According to r2SCAN, a Zn atom (neighbours O at 1.93, 1.98, 1.99 and 2.02 Å; nearest metal In at 2.93 Å) in amorphous mixed oxide of indium, gallium and zinc in the atomic proportions 3:2:1 (defect-free, quenched sample 7) (remark: not checked against measurements; a learned potential made the glass) has a Zn 1s XPS binding energy shift (initial-state approximation) referenced to the mean of all Zn sites in the defect-free film of 0.25 eV.
According to DD-PBE0 on HSE06 geometries, Ga on the Ti site complexed with an O-site vacancy in rutile TiO2 (charge +2, spin 1/2, about C1 symmetry, nucleus: Ga with 5 O at 1.84 to 2.02 Å, part of the defect, 2.02 Å from the atom with the most spin) (remark: the isotropic part lacks core polarization) has a Fermi contact term for ⁶⁹Ga of -59.5 MHz and an anisotropic part (A∥ − a_iso)/2 of the ⁶⁹Ga hyperfine interaction of -1.68 MHz.
According to r2SCAN, Be on Hf's site in monoclinic HfO2 in P21/c (charge 0) (remark: such values missed their lab check, which had only other elements; metastable, as the same atoms form a lower defect; the frozen core may make Hf's shifts 10 to 20% too large) has a Hf 4f EB(defective) − EB(pristine) in the initial-state picture for an atom 3.1 Å from the defect centre of -0.05 eV, a Hf 4f EB(defective) − EB(pristine) in the initial-state picture for an atom 3.2 Å from the defect centre of 0.26 eV, a Hf 4f EB(defective) − EB(pristine) in the initial-state picture for an atom 3.5 Å from the defect centre of -0.03 eV, an initial-state ΔEB(Hf 4f), defective minus perfect crystal, for a single atom 3.6 Å from the defect centre (lower signed value of 2 site types there) of -0.07 eV and an initial-state Hf 4f core-level binding energy shift relative to the pristine crystal for an atom 3.6 Å from the defect center (higher value of 2 inequivalent site types at that distance) of 0.01 eV.
At the HSE06 level, an O vacancy with added 2 F near the interface of SiO2 on GaN(1-100) (0.7 Å into the amorphous SiO2 from interface 1) (remark: one site in one model) shows a net magnetic moment (spin only) in charge state 0 of 0.00 μ_B.
At the r2SCAN level, an O atom (bonded to 2 In and 2 Zn; 4.00 Å from the defect) at an O vacancy holding one H (charge -1; as H on metal; the missing O was bonded to 1 Ga and 2 Zn; nearest metals Ga at 1.6 Å, Zn at 1.7 Å, Zn at 2.3 Å, Zn at 3.1 Å and Zn at 3.2 Å) in amorphous In-Ga-Zn oxide (In:Ga:Zn = 1:1:4) (remark: such values missed their lab check; a learned potential made the glass; metals trap two of the electrons, and in HSE06 such forms are almost never as stable as charge +1) shows a ¹⁷O NMR quadrupolar coupling parameter C_Q of 3.67 MHz and a quadrupolar asymmetry parameter ηQ of 0.55.
At the r2SCAN on HSE06 geometries level, Ni on the Y site in cubic Y2O3 in Ia-3 (charge -1, spin 1, on the Y site with 6 O at a mean 2.28 Å, about S6 symmetry, nucleus: Ni with 6 O at 2.24 Å, part of the defect and with the most spin) (remark: transition-metal guests' couplings missed their lab check; the orbital term is left out, and may be large) shows a b(⁶¹Ni) (A∥ = a_iso + 2b) of 6.56 MHz.
At the LAK on r2SCAN geometries level, a Zn atom (bonded to 4 O; 3.03 Å from the defect) at an O vacancy holding two H (charge 0; as two H on metals; the missing O was bonded to 2 In and 2 Zn; nearest metals In at 2.1 Å, Zn at 2.2 Å, Zn at 2.4 Å, In at 2.8 Å and Zn at 3.0 Å) in amorphous InZnO_x (In/Zn = 1/2) (remark: such values missed their lab check; a learned potential made the glass; includes a lasting rearrangement of the glass) shows a ⁶⁷Zn NMR quadrupolar coupling parameter C_Q of 32.1 MHz.
According to PBEsol on rescaled r2SCAN geometries, one H atom captured by the Mo monovacancy in MoSi2 in I4/mmm (remark: not checked against measurements) has a common logarithm of the vacancy content per matrix atom that puts half of the H in H–vacancy complexes at 100 °C of -8.0, a common logarithm of the vacancy content per matrix atom that puts half of the H in H–vacancy complexes at 400 °C of -4.7 and a common logarithm of the vacancy content per matrix atom that puts half of the H in H–vacancy complexes at 800 °C of -3.2.
According to RPBE on rescaled r2SCAN geometries, a free-standing [110] nanowire (d = 0.46 nm) of Pt2Si in I4/mmm (6 atoms per repeat, as Pt4Si2) (remark: not checked against measurements; partly reconstructed from the ideal cut) has an energy per atom relative to the bulk crystal at 0 K of 1.033 eV per atom and an excess energy normalized by the nominal surface area at 0 K of 1.20 J m⁻².
According to HSE06 on r2SCAN geometries, an O atom (neighbours In at 2.05 Å (which has 5 O), In at 2.07 Å (3 O), In at 2.19 Å (5 O); 2.92 Å from the defect) at an O vacancy with one H 3.3 Å away (charge 0; as H on metal; the missing O was bonded to 1 In, 1 Ga and 1 Zn; the metals nearest to the vacant site are In at 1.7 Å, Zn at 2.1 Å, In at 2.2 Å, Ga at 3.4 Å and In at 3.5 Å) in amorphous In-Ga-Zn oxide (In:Ga:Zn = 2:1:2) (remark: not checked against measurements; a learned potential made the glass; this form is never the stable one in HSE06) has a ¹⁷O isotropic hyperfine coupling constant of -30.6 MHz, a ¹⁷O hyperfine principal value (smallest in magnitude) of -15.0 MHz, a ¹⁷O hyperfine principal value (intermediate in magnitude) of -15.7 MHz and a largest-magnitude principal value of the ¹⁷O hyperfine tensor of -61.1 MHz.
According to HSE06 on r2SCAN geometries, a Ga atom (bonded to 5 O; 3.15 Å from the defect) at an O vacancy with one H 2.4 Å away (charge -1; as H on metal; the missing O was bonded to 3 Ga; the metals nearest to the vacant site are Ga at 1.4 Å, Zn at 2.0 Å, Ga at 2.3 Å, Zn at 3.0 Å and Ga at 3.2 Å) in amorphous mixed oxide of indium, gallium and zinc in the atomic proportions 1:2:1 (remark: such values missed their lab check; a learned potential made the glass; metals trap two of the electrons, and in HSE06 such forms are almost never as stable as charge +1) has a ⁷¹Ga quadrupolar coupling constant C_Q of 27.6 MHz.
According to r2SCAN ΔSCF, an O atom (neighbours Ga at 1.84 Å (which has 4 O), Ga at 1.88 Å (5 O), Ga at 1.93 Å (5 O)) in amorphous mixed oxide of indium, gallium and zinc in the atomic proportions 1:4:1 (defect-free, quenched sample 8) (remark: not checked against measurements; a learned potential made the glass) has a XPS chemical shift ΔEb of the O 1s level relative to its mean in the defect-free film of 0.15 eV.
According to r2SCAN+rVV10, the band of the rock of CH3 bonded to Si (the highest in wavenumber of 3 such; 3 modes per cell) at the reacting site before the step O-SiMe3* + GaMe3 → O-GaMe2* + SiMe4 (earlier: SiMe3(NMe2) binds at O-H and loses NMe2 as HNMe2) on α-cristobalite SiO2(101) surface with 4.9 single silanol groups per nm² (1.6 nm² cell) (remark: such values missed their lab check in r2SCAN+rVV10) has a minimum harmonic wavenumber among the band's modes of 852 cm^-1, a position of the band's highest-lying mode in the harmonic approximation of 876 cm^-1, a harmonic IR band position for out-of-plane polarization of 875 cm^-1 and a harmonic vibrational frequency (E ∥ surface) of 855 cm^-1.
According to dielectric-dependent r2SCAN hybrid on r2SCAN geometries, O on As's site at the Ga core of the Frank partial of vacancy type in GaAs in F-43m (Burgers vector 1/3⟨111⟩, line along ⟨110⟩, fault plane (111), lowest core structure found, one defect per 16.0 Å of line) (remark: the same calculation in r2SCAN missed its lab check in Si; includes the potential of a charged line, which depends on the cell) has a binding energy to the dislocation in charge state +1 (positive = attractive) of 0.97 eV.
At the HSE06-D3(BJ)//r2SCAN+rVV10 level, the etch step (*Ge)(*Si)(*SiF)GeF + HF(g) → (*Ge)(*SiF)GeF2 + *SiH (HF breaking the Ge-Si back bond) on dimerized Si0.5Ge0.5(100)-(2×1) with all dimer atoms singly capped by fluorine (at the Ge that starts bonded to F at 1.75, Si at 2.40, Si at 2.47 and Ge at 2.44 Å, whose 2.40 Å bond breaks, 1.22 nm² cell) (remark: its k-points omit Γ, so the gap may be too wide; one random arrangement of the alloy) shows a computed Eg of the thin slab before reaction, surface states included of 1.82 eV, a slab valence band maximum (VBM) including surface states, relative to vacuum, before reaction of -7.38 eV, a slab LUMO energy vs. vacuum before the reaction step of -5.55 eV, a computed Eg of the thin slab at the TS, surface states included of 1.72 eV and a computed band gap of the thin slab with adsorbed products, including surface states of 1.94 eV.
At the r2SCAN+rVV10 level, the reaction F* + H* → HF (ligand's removal by adsorbed hydrogen; following HF → F* + H*) on bare Co(0001) (0.84 nm² cell) (remark: not checked against measurements) shows a forward reaction barrier, Ea,fwd of 1.78 eV and an Eb,rev referenced to the adsorbed products of 0.52 eV.
At the optB88-vdW//rev-vdW-DF2 level, the reaction MoOF4(g) + 5/3 CH3CH(CH3)OH(g) → Mo(s) + 3/2 CH3C(CH3)O(g) + 1/2 CO2(g) + 1/6 H2O(g) + 4 HF(g) (remark: this method missed its lab check, putting depositions too far uphill) shows an E_elec(products) − E_elec(reactants) of 3.27 eV, a ΔG_rxn (200 °C, each gas at 1 bar) of 0.64 eV, a ΔG_rxn (300 °C, each gas at 1 bar) of 0.14 eV and a ΔG_rxn (400 °C, each gas at 1 bar) of -0.36 eV.
At the RPBE//rev-vdW-DF2 level, SiH2Cl2* → SiH2Cl* + Cl* on the Ni-terminated (100) surface of δ-Ni2Si (b < a < c setting) with 2.9 CH2CHCH2/nm² preadsorbed (1.05 nm² cell) (remark: not checked against measurements; the layer rearranges into a higher form than its reference, and a lower one may exist) shows a surface reaction energy ΔE, each adsorbate in its own cell of -0.02 eV.
At the LC-ωPBE-D3(BJ)/SMD//B3LYP-D4 level, the Si–Ge bond-breaking reaction in the etching of SiGe by aqueous OH⁻ with N(CH3)4⁺, modeled by the SiH(OH)2-GeH3 cluster (3 further explicit waters, etchant at 1 mol/L, its parts already together, associative path) (remark: this method missed its lab check; the change with temperature is unreliable; ωB97M-V's barriers for Ge and SiGe are far above those from measured etch rates) shows a common logarithm of the transition-state theory (TST) rate per bond per second with 1 molar pre-associated etchant at 80 °C of 6.1.
At the HISS level, Mg on the Ga site complexed with Zn on the Ga site in wurtzite GaN in P63mc (net spin 2 μB at charge 0 and 1 μB at charge -1) (remark: such values missed their lab check) shows an effective vibrational energy ħΩ of the charge 0 state along the 0/-1 configuration coordinate of 28 meV, an E_rel (q = -1, from the q = 0 geometry) of 0.85 eV, a Huang–Rhys factor S for relaxation in charge state -1 from the geometry of charge state 0 of 19, an effective vibrational energy ħΩ of the charge -1 state along the 0/-1 configuration coordinate of 40 meV and a luminescence band width at 0 K for capture of an electron by the defect with charge 0 of 0.48 eV.
At the r2SCAN+rVV10 on rev-vdW-DF2 geometries level, an ordered monolayer of the alcohol C8H18O (R-OH → RO* + ½ H2, R = octyl) on unfunctionalized RuAl(110) (5.32 molecules per nm², 2 per cell) (remark: this kind of calculation missed its lab check; r2SCAN+rVV10's magnetism here may be an artefact; such changes were mostly too negative) shows an overlayer-induced change in work function ΔW of -2.22 eV.
At the r2SCAN level, the 24 Zn atoms in amorphous GaZnO_x (Ga/Zn = 2/1) (defect-free, quenched sample 8) (remark: such values missed their lab check; a learned potential made the glass) shows a mean absolute C_Q(⁶⁷Zn) (all sites) of 25.1 MHz, an average absolute nuclear quadrupole coupling constant (C_Q) of ⁶⁷Zn for the 3 sites with 3-fold oxygen coordination of 51.8 MHz and an average absolute nuclear quadrupole coupling constant (C_Q) of ⁶⁷Zn for the 20 sites with 4-fold oxygen coordination of 20.8 MHz.
According to PBEsol, P42/nmc tetragonal HfO2 containing 12.5% yttrium and 6.25% molybdenum on the metal sites (stress-free, one quasi-random Hf26Y4Mo2O64 cell) (remark: not checked against measurements; the tetragonal cell is distorted, and is tetragonal only on average) has an average high-frequency dielectric constant ε∞ of 5.26.
According to LAK on r2SCAN geometries, a Zn atom (bonded to 4 O; 2.74 Å from the defect) at interstitial H (charge -1; as a hydroxyl; nearest metals Zn at 2.4 Å, Zn at 2.4 Å, In at 2.6 Å, Zn at 2.7 Å and In at 2.9 Å) in amorphous InZnO_x (In/Zn = 1/5) (remark: such values missed their lab check; a learned potential made the glass; it may ionize in a larger cell; metals trap two of the electrons, and in HSE06 such forms are almost never as stable as charge +1) has a ⁶⁷Zn NMR quadrupolar coupling parameter C_Q of 18.7 MHz.